According to PBE, SiGeO4 [P63mc] has a calculated VBM–CBM gap of 4.00 eV.

At the PBE level, Zr2BiKSe6 [P4/mmm, tetragonal] (remark: doubtful) shows a density of states within about 0.2 eV of the Fermi energy of 0.142 states/eV per atom.